Simulation summary

| crystal | space group | theory | formation energy [eV/atom] | expt. |
|---|---|---|---|---|
| rhombohedral SnGeTe2 | R3m | r²SCAN | -0.2 | - |
| monoclinic AmCsO4 | P2_1/c | r²SCAN | -1.9 | - |
| Ba3Ta5O15 | P4/mbm | r²SCAN | -3.3 | - |
| trigonal Sc3Ca4N5 | P-3m1 | r²SCAN | -1.5 | - |
| monoclinic Se5S | C2 | r2SCAN+rVV10 | 0.0 | - |
| Ca3V2O8 | C2/m | r2SCAN+rVV10 | -3.1 | Ca3V2O8 (R3c): formation enthalpy -3782.5 kJ/mol (298 K) |
| triclinic Mo2Hg2O7 | P-1 | r²SCAN | -1.6 | - |
| monoclinic MnCoNiAg3O6 | C2 | r2SCAN+U | -1.1 | - |
| tetragonal Bi4SnSb4Se | I4 | r2SCAN+rVV10 | -0.1 | - |
| orthorhombic Mo2WB3 | Cmcm | r2SCAN+D4 | -0.5 | - |
| SiO2 | P21 | r²SCAN | -3.0 | SiO2 (alpha quartz, P3121): formation enthalpy -910.7 kJ/mol (single crystal, 298.15 K) |
| Ga3AlO6 | Cm | r²SCAN | -2.4 | - |
| monoclinic SnCd5Cs2Se8 | C2/c | r²SCAN | -0.9 | - |
| trigonal Al2Si7C7N2 | P3m1 | r²SCAN | -0.6 | - |
| monoclinic Al2Si2O7 | C2/c | r²SCAN | -3.1 | Al2Si2O7 (metakaolinite): formation enthalpy -792.7 kcal/mol, or -3.125 eV/atom (298 K) |
| orthorhombic RhCa2O4 | Cmce | r²SCAN | -2.3 | - |
| monoclinic Sn3Hf6SiO20 | P2/c | HSE | -2.9 | - |
| orthorhombic CuKS2 | Cmcm | r2SCANh | -0.7 | - |
| orthorhombic InAc2N3 | Pnma | r²SCAN | -0.9 | - |
| monoclinic Be4Cu2O5 | C2 | r2SCAN+U | -2.2 | - |
| rhombohedral Au6Ni | R-3m | r²SCAN | 0.1 | - |
| rhombohedral copper(I) borate | R-3c | r²SCAN | -1.2 | - |
| hexagonal PdSc2Ge3 | P6_3/mmc | r²SCAN | -0.7 | - |
| monoclinic MoTlF4 | P2_1/c | r²SCAN | -2.4 | - |